Calculated properties

Q: What does LAK give for an O vacancy in a stack of amorphous HfO2 between W(110) electrodes (7.4 Å from the electrode's outer plane at interface 1, in the amorphous HfO2, at a site bonded to 3 Hf, 8.8×10¹³ per cm²) (remark: one site in one model; only metastable here)?
A: The charge state at the electrode's Fermi level is 2 e and the number of Bader electrons that the electrode gains from the defect is 0.75.

Q: What does LAK give for V_O in an Mo(110)/m-HfO2(010)/Mo(110) stack (in the m-HfO2 dielectric, 6.2 Å from the terminating plane of the electrode at interface 1, first shell of 3 Hf, density per area 9.4×10¹³ cm⁻²) (remark: one site in one model; only metastable here; another charge is nearly as low)?
A: The charge state at the electrode's Fermi level is 1 e and the number of Bader electrons that the electrode gains from the defect is 0.25.

Q: What does hybrid DFT (HSE06) give for Al on Zr's site in a stack of monoclinic ZrO2(010) between TiN(001) electrodes with 5.5 more O per nm² (in the m-ZrO2 dielectric, 5.9 Å from the terminating plane of the electrode at interface 1, first shell of 7 O, density per area 9.2×10¹³ cm⁻²) (remark: one site in one model)?
A: The charge state at the electrode's Fermi level is -1 e, the number of Bader electrons that the electrode gains from the defect is -0.40, the length of the Al atom's shortest bond, to O is 1.89 Å and the Bader charge of the Al atom is 2.59 e.

Q: What does LAK give for Al on Hf's site in a stack of monoclinic HfO2(010) between TiN(001) electrodes (5.7 Å from the electrode's outer plane at interface 1, in the monoclinic HfO2, at a site bonded to 6 O, 9.4×10¹³ per cm²) (remark: one site in one model; includes another atom's leaving its site)?
A: The charge state at the electrode's Fermi level is -1 e, the number of Bader electrons that the electrode gains from the defect is -0.55 and the Bader charge of the Al atom is 2.59 e.

Task: estimate the DFT (r2SCAN) result for F substituting for O in a Ti3AlC(001)/monoclinic HfO2(001)/Ti3AlC(001) stack (in the m-HfO2 dielectric, 8.6 Å from the terminating plane of the electrode at interface 1, first shell of 3 Hf, density per area 7.5×10¹³ cm⁻²) (remark: one site in one model).
Answer: charge state at the electrode's Fermi level 1 e, number of Bader electrons that the electrode gains from the defect 0.11, Bader charge of the F atom -0.81 e and length of the F atom's shortest bond, to Hf 2.18 Å